Compound  Functional  Remark  Thermochemical threshold energy at 0 K [eV]
gas-phase EI fragmentation pathway SiOBr + e⁻ → SiO + Br⁺ + 2e⁻  CCSD(T)//ωB97X-D3(BJ)  not checked against measurements  12.79
reaction WO$_{2}$Cl(g) + e⁻ → WO$_{2}$⁺(g) + Cl⁻(g) + e⁻  B2GP-PLYP-D3(BJ)//ωB97X-D3(BJ)  not checked against measurements  9.97